First-principles data

r²SCAN ΔSCF on r²SCAN+rVV10 geometries run on clean CoSi2(111) with the surface stacking sequence Si/Co/Si, surface Co atom (bonded to 7 Si, and to I of the adsorbate; 0.4 Å below the adsorbate-free surface's top heavy atom) beside intact adsorbed SiH2I2, coverage = 0.91/nm2 (remark: its lab check passed, but had no case like this; its calibration, in a metal, may not carry over; at best metastable, as a reacted form is lower) finished: core-level Co 2p3/2 binding energy (from the Fermi level, calibrated to one measured line) = 778.20 eV
RPBE ΔSCF on r²SCAN+rVV10 geometries run on clean (0001) surface of cobalt, surface Co atom (bonded to 9 Co, and to C of the adsorbate; level with the adsorbate-free surface's top heavy atom; one of 3 alike) beside reacted SiMe3Cl (split into C2H6Si (on Co), CH3 (on Co) and Cl (on Co)), coverage = 1.19/nm2 (remark: its lab check passed, but had no case like this; its calibration, in a metal, may not carry over; other products may be lower; about the mean of a spin-split line) finished: core-level Co 2p3/2 binding energy (from the Fermi level, calibrated to one measured line) = 778.16 eV